Simulation summary

r2SCAN gives Au₂InAsS₄ (space group P1) (external pressure of 6 GPa) (remark: doubtful) a static permittivity of 16.7.
r2SCAN gives Mg2ZnCdSe4 (space group Cm) (+3% biaxial strain in the (010) plane, other dimensions held) a static permittivity of 8.9.
PBEsol gives CsRb3Ca4As2Sb2 (space group I4mm) a static permittivity of 12.5.
PBEsol gives Ca₂OPo (space group P4/nmm) a static permittivity of 15.2.
PBEsol predicts that SrCsCO₃F (space group P-6m2) ((11-20) in-plane biaxial strain of -0.75%) has a static permittivity of 7.2.
r2SCAN gives LiNbO₂ (lithium niobite) (space group P6₃/mmc) (uniaxial strain ε = -2% along [11-20]) a static permittivity of 14.5.
r2SCAN gives GaNbO₄ (gallium orthoniobate) (space group C2/m) (+1.5% biaxial strain in (001), no Poisson relaxation) a static permittivity of 17.5.
r2SCAN predicts that V₂HfSrO₈ (space group C2/m) (uniaxial strain ε = -0.75% along [001]) has a static permittivity of 13.3.